First-principles data

Formula & Space group & Case & Method & Remark & Result \\
\hline
purple plague (AuAl$_2$) & Fm-3m & - & DFT (PBEsol) & - & density of states within about 0.4 eV of the Fermi energy 0.335 states/eV per atom \\
Pd$_2$InF$_8$ & C2/m & [010] axis strained uniaxially by -1% & DFT (PBEsol) & - & density of states within about 0.4 eV of the Fermi energy 0.251 states/eV per atom; strain energy E$_s$ 0.713 meV/atom; tension-positive uniaxial stress -1.057 GPa \\
Ti$_8$CuAgZn$_2$ & I4/mmm & - & DFT-LDA & - & density of states within about 0.4 eV of the Fermi energy 0.887 states/eV per atom \\
WCo & Pmma & - & mBEEF & - & density of states within about 0.4 eV of the Fermi energy 0.805 states/eV per atom \\
YNi$_4$Ge & Cmmm & - & optB88-vdW & - & density of states within about 0.4 eV of the Fermi energy 0.666 states/eV per atom \\
MgLu3O & Pm-3m & - & r2SCAN meta-GGA & - & density of states within about 0.4 eV of the Fermi energy 0.550 states/eV per atom; G$_H$ 54.87 GPa; VRH-averaged elastic modulus E 134.1 GPa; C11 158.1 GPa; C12 44.56 GPa; C13 38.86 GPa \\
Nb8AsP7 & Cmm2 & at 6 GPa & r2SCAN meta-GGA & - & density of states within about 0.4 eV of the Fermi energy 0.213 states/eV per atom \\
Y6Sb3Te2Se & C2/m & - & LDA (VWN) & - & density of states within about 0.4 eV of the Fermi energy 0.409 states/eV per atom \\
pyrite IrO$_2$ & - & - & DFT-LDA & - & density of states within about 0.4 eV of the Fermi energy 0.599 states/eV per atom \\
Ag$_5$In & P2/m & - & DFT (PBEsol) & doubtful & density of states within about 0.4 eV of the Fermi energy 0.301 states/eV per atom \\
rocksalt InTe & - & - & HSE06 hybrid DFT & - & density of states within about 0.4 eV of the Fermi energy 0.415 states/eV per atom \\
HfZr3Ti2N6 & P-3m1 & - & HSE06 hybrid DFT & - & density of states within about 0.4 eV of the Fermi energy 0.296 states/eV per atom \\